{"formula": "short-circuited Pt/BaTiO3/Pt heterostructure (tetragonal P4mm film, all layers (001)-oriented)", "case": "16 cation planes thick, ending in TiO2 below and BaO above, fcc Pt strained to fit the film, abrupt single-domain model, polarized toward the top interface", "xc": "RPBE on r2SCAN+rVV10 geometries", "remark": "the same calculation in HSE06 missed its lab check", "electron barrier (interface that the polarization points away from) [eV]": 0.37, "electron barrier (interface that the polarization points toward) [eV]": 0.90, "hole barrier (interface that the polarization points away from) [eV]": 1.55, "hole barrier (interface that the polarization points toward) [eV]": 1.02}
{"formula": "TiN(001)/wz-Al0.67Sc0.33N(0001)/TiN(001) stack in short circuit", "case": "8 cation planes thick, ordered alloy with zigzag chains of the rarer cation, rock-salt TiN strained to fit the film, abrupt single-domain model", "xc": "TASK on r2SCAN+rVV10 geometries", "remark": "the same calculation in HSE06 missed its lab check; the electrode is strained by up to 5.6%; a band edge is near the Fermi level in r2SCAN+rVV10, so carriers may spill into the film", "electron barrier (interface that the polarization points away from) [eV]": 1.49, "electron barrier (interface that the polarization points toward) [eV]": 0.27, "hole barrier (interface that the polarization points away from) [eV]": 2.15, "hole barrier (interface that the polarization points toward) [eV]": 3.37}